{"formula": "HfRuCoAl", "sg": "F-43m", "case": "tin on the aluminum site (Sn(Al)), 1 in 8", "xc": "MS-PBEl", "remark": "doubtful: it includes the strain energy of another functional's geometry", "substitution energy [eV]": 1.1}
{"formula": "K3WO3F3", "sg": "R3", "case": "barium on the potassium site (Ba(K)) (site 2 of 3), 1 in 12", "xc": "r2SCAN meta-GGA", "remark": "doubtful", "substitution energy [eV]": -0.2}
{"formula": "Co2AuSi4", "sg": "R-3m", "case": "lithium on the gold site (Li(Au)), 1 in 4", "xc": "HSE06 hybrid DFT", "remark": "doubtful: it includes the strain energy of another functional's geometry", "substitution energy [eV]": 0.1}
{"formula": "W3SnS7Se", "sg": "P3m1", "case": "bismuth on the sulfur site (Bi(S)) (site 7 of 7), 1 in 21", "xc": "HSE06 hybrid DFT", "remark": "doubtful: it includes the strain energy of another functional's geometry", "substitution energy [eV]": 2.9}
{"formula": "wolframite-type ScNbO4", "sg": "P2/c", "case": "gold on the scandium site (Au(Sc)), 1 in 4", "xc": "r2SCAN meta-GGA", "substitution energy [eV]": 11.3}
{"formula": "MnPt2Se6", "case": "As substituting for Se (next to 1 Mn and 2 Pt) in a sheet, 1 in 18", "xc": "r2SCAN meta-GGA", "substitution energy [eV]": 1.1}
{"formula": "alpha-GeTe", "sg": "R3m", "case": "tin on the germanium site (Sn(Ge)), 1 in 27", "xc": "DFT (PBEsol)", "substitution energy [eV]": -0.3}
{"formula": "Ti2MoC3", "sg": "Pnma", "case": "hafnium on the titanium site (Hf(Ti)) (site 1 of 2), 1 in 16", "xc": "r2SCAN meta-GGA", "substitution energy [eV]": 0.2}